trigonal Ru-Ir compound Ru2Ir (space group P-3m1, no. 164) / WC / density of states within about 0.2 eV of the Fermi level: 0.909 states/eV per atom / mean Fermi velocity: 6.073 10⁵ m/s
titanium molybdenum silicide (TiMoSi2), (100)-cut slab, film thickness ~8 Å, plane indexed on the ordered lattice / rev-vdW-DF2 / density of states within about 0.2 eV of the Fermi level: 0.732 states/eV per atom
EuO (space group Fm-3m), (110) surface, 5.3 Å film / DFT-r2SCAN (remark: doubtful) / density of states within about 0.2 eV of the Fermi level: 0.685 states/eV per atom / spin polarisation near the Fermi level: 99.97 %
cubic molybdenum cobalt silicide (MoCoSi) (space group F-43m, no. 216), (110)-oriented surface, film thickness 9.8 Å / DFT-PBE (remark: doubtful) / density of states within about 0.2 eV of the Fermi level: 0.620 states/eV per atom / spin polarisation near the Fermi level: 5.32 %
FePtSi4 (space group R-3m), (11-20) surface, 5.7 Å film / DFT-PBEsol (remark: doubtful) / density of states within about 0.2 eV of the Fermi level: 0.461 states/eV per atom
Cu3Se2 (space group P-421m), (100) surface, 12.5 Å film / DFT-PBEsol / density of states within about 0.2 eV of the Fermi level: 0.685 states/eV per atom
monoclinic hafnium tin selenide (HfSn3Se8) (space group P2/m, no. 10), 2D sheet, 2-layer slab / DFT (LDA) / density of states within about 0.2 eV of the Fermi level: 0.098 states/eV per atom
Ru-Pt compound RuPt4, (001)-cut slab, thickness ≈ 14 Å, indexed as {110} in the underlying cubic cell, Au substituted for the outermost Pt / revPBE / density of states within about 0.2 eV of the Fermi level: 1.219 states/eV per atom